Simulation summary

Compound, Case, Functional, Remark, Lower limit of log10 of the uptake-rate ratio Ru(0001)/SiO2 at 250 °C, Lower limit of log10 of the uptake-rate ratio Ru(0001)/SiO2 at 350 °C, Upper limit of log10 of the uptake rate on Ru(0001) over that on SiO2 at 250 °C, Upper limit of log10 of the uptake rate on Ru(0001) over that on SiO2 at 350 °C
bare Ru(0001) versus amorphous SiO2 with 4.1 OH per nm², "initial uptake of tricarbonyl(trimethylenemethane)ruthenium after the inhibitor butylamine (100 Pa; a full layer wherever it stays), precursor at 10 Pa", transition-state theory on optB88-vdW//r2SCAN+rVV10 (no better than guessing on published processes), "r2SCAN+rVV10 missed its lab check on sticking probabilities; first steps on ideal surfaces, not a film's selectivity; one patch of a glass that a learned potential made; the limits are for a further step that takes 1 s or no time; the reference surface relaxed to a lower form; the slab has a lower form; this approach missed its lab check on selectivity; uptake on Ru(0001) is rough", 0.6, 0.6, 2.9, 4.5